Simulation summary

crystal	space group	system	experiment	functional	remark	result
aluminum nitride	-	Zn_Al–Zr_Al center	-	HSE06	shallow levels aren't counted	highest stable charge state q_max 1 e; minimum stable charge -1 e
tetragonal CdBeTe₂	I-42d	v_Te	-	DD-RSH-CAM	further charges may be stable	ε(0/+2) − Ev 0.95 eV; Ec − ε(0/+2) 2.06 eV; ε(-2/0) − Ev 2.33 eV; Ec − ε(-2/0) 0.68 eV
orthorhombic trilithium heptaphosphide	P2₁2₁2₁	O_P, site 4a at 0.03 0.93 0.23	-	HSE06	further charges may be stable	ε(-1/+1) − Ev 1.02 eV; Ec − ε(-1/+1) 1.51 eV
alpha-germanium monotelluride	-	As_Ge	-	r2SCAN+rVV10 with HSE06 band edges	-	unpaired-electron count n_unp at a net charge of +1 0.00; unpaired-electron count n_unp at a net charge of 0 1
orthorhombic W₅Mo	Cmmm	(021) facet, Mo-terminated, with W beneath	-	r2SCAN	-	work function φ 3.83 eV
Ti2Pt2GaSb	I-42d	(001) surface, ending in half a plane of Pt over Ti2GaSb	-	r2SCAN	-	calculated electronic band gap of the surface 0.00 eV
monoclinic indium niobate	C2/m	v_Nb	-	r2SCAN with HSE06 band edges	-	unpaired-electron count n_unp at a net charge of -5 0.00
aluminum arsenide	-	tin hopping between interstitial positions, 2+ charge state	-	r2SCAN	-	3D migration barrier 0.97 eV
monoclinic wolframite-type CuWO4	P2/c	-	CuWO4 (P-1): formation enthalpy = -1105 kJ/mol (298 K)	r2SCAN	-	ΔHf -1.78 eV per atom
tetragonal zirconium orthosilicate	I4₁/amd	Y_Zr–v_O center	-	HSE06	shallow levels aren't counted	highest stable charge state q_max 1 e; minimum stable charge -1 e
hexagonal La₃FeSiS₇	P6₃	(11-20) facet, terminated by a half layer of Fe₂Si₂S₂, with 2 S beneath	-	r2SCAN	-	E_surf 0.85 J m-2
Sr2ZnO3	Pnma	(100) surface, ending in Sr over O, from the bulk band edges	-	r2SCAN	-	electron affinity χ 0.92 eV
Sc8PtAu2	C2/m	neutral Sc vacancy, site 4i at 0.09 0 0.45, Sc-rich	-	r2SCAN	-	defect formation enthalpy ΔHf 1.52 eV
Al2S3	I41/amd	interstitial S, in the growth that favours it most	-	r2SCAN with HSE06 band edges	further charges may be stable	formation energy ΔEf with the Fermi level at the center of the bandgap 2.41 eV
silicon	-	Ga_Si–Sn_Si center	-	HSE06	shallow levels aren't counted	minimum stable charge -1 e
cubic lutetium stannate	Fd-3m	lutetium vacancy (v_Lu) diffusion, ion charge: 3, path: the easiest	-	HSE06 on a learned potential's paths	-	barrier height for migration 2.55 eV